First-principles data

formula; case; theory; remark; result
pristine β-Ga2O3(010); "Zn atom (in C2H5Zn; bonded to C, and to 2 O and Ga of the surface) of reacted ZnEt2 (split into C2H5Zn (on Ga and O) and C2H5 (on Ga)), coverage 0.73 per nm²"; r²SCAN ΔSCF on r²SCAN+rVV10 geometries; "not checked against measurements; the surface is metastable, as it has a lower form; other products may be lower"; "Zn 2p3/2 binding-energy shift from the gas-phase ZnEt2 reference (Zn bonded to 2 C) 0.22 eV; initial-state part of the Zn 2p3/2 shift (relative to Zn bonded to 2 C in gaseous ZnEt2) 1.39 eV; final-state (screening) part of the Zn 2p3/2 shift (relative to Zn bonded to 2 C in gaseous ZnEt2) -1.17 eV"
amorphous InGaZnO4 with 6.9 OH groups/nm²; "surface Zn atom (bonded to 4 O; 2.6 Å below the adsorbate-free surface's top heavy atom) beside the adsorbed product of the step O-H* + O-AlEt2* → (O)2AlEt* + C2H6 (earlier: AlEt3 monomer binds at O-H and loses Et as C2H6), coverage 0.86 per nm²"; HSE06 ΔSCF on r²SCAN+rVV10 geometries; "its lab check passed, but had no case like this; one small patch, and a learned potential made the glass; the surface is metastable, as it has a lower form; the product may have lower forms"; Zn 2p3/2 binding energy shift relative to the substrate peak 0.11 eV
ZnO(0001) (wurtzite, hydroxylated, 5.6 bridging OH/nm²); "surface Zn atom (bonded to 3 O, and to Cl of the adsorbate; 1.4 Å below the adsorbate-free surface's top heavy atom) beside reacted Cl2 (split into Cl (on Zn) and Cl (on O and Zn)), coverage 0.92 per nm²"; HSE06 ΔSCF on r²SCAN+rVV10 geometries; "its lab check passed, but had no case like this; the slab has an unscreened polarization field; the slab's own field lowers the top's lines by roughly 0.2 eV against the substrate's; other products may be lower"; Zn 2p3/2 binding energy shift relative to the substrate peak 0.48 eV
bare monoclinic-phase HfO2 (001) substrate; Zn atom (bonded to 2 C, and to 2 O of the surface) of intact adsorbed ZnEt2, coverage 0.95 per nm²; PBEsol ΔSCF on r²SCAN+rVV10 geometries; "not checked against measurements; the surface is metastable, as it has a lower form"; Zn 2p3/2 binding-energy shift from the gas-phase ZnEt2 reference (Zn bonded to 2 C) -1.56 eV
bare TiN(100); Zn atom (bonded to Ti of the surface) of the adsorbed product of the step ZnEt* → Zn* + Et* (earlier: ZnEt2 dissociates at its bond to Et), coverage 0.86 per nm²; r²SCAN ΔSCF on r²SCAN+rVV10 geometries; "not checked against measurements; the product may have lower forms"; "work-function-corrected Zn 2p3/2 core-level shift relative to Zn bonded to 2 C in gaseous ZnEt2 (adsorbate-free surface Φ added) -3.31 eV; initial-state part of the Zn 2p3/2 shift (relative to Zn bonded to 2 C in gaseous ZnEt2, after adding the adsorbate-free surface's work function) -0.88 eV; final-state (screening) part of the Zn 2p3/2 shift (relative to Zn bonded to 2 C in gaseous ZnEt2, after adding the adsorbate-free surface's work function) -2.43 eV"